Simulation summary

| Formula | Space group | System | Method | Result |
|---|---|---|---|---|
| TiTe (titanium monotelluride) | P4/nmm | neutral Te vacancy (V_Te), 32-atom supercell | BEEF-vdW | density of states N(E) averaged over approximately E_F ± 0.4 eV 0.798 states/eV per atom |
| B20 nickel monosilicide | - | Ni-site Sn (Sn_Ni), sublattice concentration 1/16 | WC | density of states N(E) averaged over approximately E_F ± 0.4 eV 0.362 states/eV per atom |
| Y8GaAl2 | P-1 | - | r2SCAN meta-GGA | density of states N(E) averaged over approximately E_F ± 0.4 eV 0.963 states/eV per atom |
| Fe7Co | Pmmm | neutral Fe vacancy (site 1 of 5), 32-atom cell | vdW-DF2 | density of states N(E) averaged over approximately E_F ± 0.4 eV 1.018 states/eV per atom; spin polarisation in the vicinity of the Fermi level 4.76 %; maximum local spin moment 2.553 μ_B |
| Ca2Pt3InGa4 | P-4m2 | neutral Pt vacancy (V_Pt) (8-fold site), 30-atom supercell | SCAN+rVV10 | density of states N(E) averaged over approximately E_F ± 0.4 eV 0.434 states/eV per atom |
| In5AlAs6 | P-1 | neutral In-on-Al antisite, 48-atom cell | DFT-LDA | density of states N(E) averaged over approximately E_F ± 0.4 eV 0.492 states/eV per atom |
| 1T-hafnium ditelluride | P-3m1 | - | mBEEF | density of states N(E) averaged over approximately E_F ± 0.4 eV 0.214 states/eV per atom |
| Ru5Si3 | Pbam | Si-site Sb (Sb_Si) (8-fold site), sublattice concentration 1/12 | HISS | density of states N(E) averaged over approximately E_F ± 0.4 eV 0.353 states/eV per atom |